Simulation summary

α-quartz SiO2 (space group P3221), Mg on Si's site next to interstitial K, in its lowest form at each charge
functional: r2SCAN
remark: depends on the cell's size; not checked against measurements
pressure coefficient of the energy separation from the VBM up to the (0/-1) level: 63 meV/GPa
pressure derivative of the (0/-1) level depth below the conduction-band minimum: 30 meV/GPa

rhombohedral perovskite LaAlO₃, Mg_Al-Si_Al associate, in its lowest form at each charge
functional: HSE06
remark: rough, as the host's stress is far from linear; not checked against measurements
pressure coefficient of the energy separation from the VBM up to the (+2/+1) level: -8 meV/GPa
pressure derivative of the (+2/+1) level depth below the conduction-band minimum: -1 meV/GPa